Calculated properties

[r2SCAN+U] ZnIn2CrF6 (space group I4/mmm): Vzz(Zn) = -4.55 ×10²¹ V/m², zinc electric field gradient (EFG) asymmetry parameter = 0.00, absolute value of eQV_zz/h at the zinc nucleus = 13.4 MHz, highest nuclear quadrupole resonance frequency of zinc = 4.03 MHz, Vzz(In) = 1.41 ×10²¹ V/m², indium electric field gradient (EFG) asymmetry parameter = 0.00
[r2SCAN] YPtSn3 (space group I4mm): Vzz(Y) = -1.85 ×10²¹ V/m², yttrium electric field gradient (EFG) asymmetry parameter = 0.00
[r2SCAN] Zn2GaO2N (space group Cmc21): Vzz(Zn) = -5.23 ×10²¹ V/m², zinc electric field gradient (EFG) asymmetry parameter = 0.25, absolute value of eQV_zz/h at the zinc nucleus = 15.4 MHz, highest nuclear quadrupole resonance frequency of zinc = 4.57 MHz, Vzz(Ga) = -8.00 ×10²¹ V/m², gallium electric field gradient (EFG) asymmetry parameter = 0.64
[r2SCAN+U] NaPbMnO₄ (space group Imma, no. 74): Vzz(Na) = 0.56 ×10²¹ V/m², sodium electric field gradient (EFG) asymmetry parameter = 0.46, absolute value of eQV_zz/h at the sodium nucleus = 1.40 MHz, highest nuclear quadrupole resonance frequency of sodium = 0.727 MHz, Vzz(Pb) = 27.4 ×10²¹ V/m², lead electric field gradient (EFG) asymmetry parameter = 0.96
[r2SCAN] TaNb₂Ru (space group P4/mmm, no. 123): Vzz(Ta) = 20.9 ×10²¹ V/m², tantalum electric field gradient (EFG) asymmetry parameter = 0.00, absolute value of eQV_zz/h at the tantalum nucleus = 1604 MHz, highest nuclear quadrupole resonance frequency of tantalum = 344 MHz, Vzz(Nb) = 0.36 ×10²¹ V/m², niobium electric field gradient (EFG) asymmetry parameter = 0.00
[r2SCAN+rVV10] Be₂(AsO₄)(OH)·2H₂O (space group P2₁/c, no. 14): Vzz(As) = 2.03 ×10²¹ V/m², arsenic electric field gradient (EFG) asymmetry parameter = 0.69, absolute value of eQV_zz/h at the arsenic nucleus = 15.3 MHz, highest nuclear quadrupole resonance frequency of arsenic = 8.23 MHz
[r2SCAN] Ta₅GaP₂ (space group I4/mcm, no. 140): Vzz(Ga) = 2.06 ×10²¹ V/m², gallium electric field gradient (EFG) asymmetry parameter = 0.00, absolute value of eQV_zz/h at the gallium nucleus = 8.53 MHz, highest nuclear quadrupole resonance frequency of gallium = 4.26 MHz, Vzz(P) = 1.79 ×10²¹ V/m², phosphorus electric field gradient (EFG) asymmetry parameter = 0.17
[r2SCAN] Cu₅GaSi (space group Cmcm, no. 63): Vzz(Ga) = 5.34 ×10²¹ V/m², gallium electric field gradient (EFG) asymmetry parameter = 0.98, absolute value of eQV_zz/h at the gallium nucleus = 22.1 MHz, highest nuclear quadrupole resonance frequency of gallium = 12.7 MHz, Vzz(Si) = -2.82 ×10²¹ V/m², silicon electric field gradient (EFG) asymmetry parameter = 0.97
[r2SCAN] NaV₅Se₈ (space group Cm, no. 8): Vzz(Na) = -0.28 ×10²¹ V/m², sodium electric field gradient (EFG) asymmetry parameter = 0.53, absolute value of eQV_zz/h at the sodium nucleus = 0.715 MHz, highest nuclear quadrupole resonance frequency of sodium = 0.374 MHz
[r2SCAN] Ni₅GaP (space group P4/mmm, no. 123): Vzz(Ga) = -1.07 ×10²¹ V/m², gallium electric field gradient (EFG) asymmetry parameter = 0.00, absolute value of eQV_zz/h at the gallium nucleus = 4.43 MHz, highest nuclear quadrupole resonance frequency of gallium = 2.21 MHz, Vzz(P) = 1.57 ×10²¹ V/m², phosphorus electric field gradient (EFG) asymmetry parameter = 0.00
[r2SCAN] Zr₃RuB₇ (space group Cmcm, no. 63): Vzz(Ru) = -1.83 ×10²¹ V/m², ruthenium electric field gradient (EFG) asymmetry parameter = 0.28, absolute value of eQV_zz/h at the ruthenium nucleus = 20.4 MHz, highest nuclear quadrupole resonance frequency of ruthenium = 6.03 MHz
[r2SCAN+U] Rb₂PuHCl₆ (space group P1̄, no. 2): Vzz(Rb) = -1.12 ×10²¹ V/m², rubidium electric field gradient (EFG) asymmetry parameter = 0.59, absolute value of eQV_zz/h at the rubidium nucleus = 3.61 MHz, highest nuclear quadrupole resonance frequency of rubidium = 1.91 MHz, Vzz(H) = 0.62 ×10²¹ V/m², hydrogen electric field gradient (EFG) asymmetry parameter = 0.02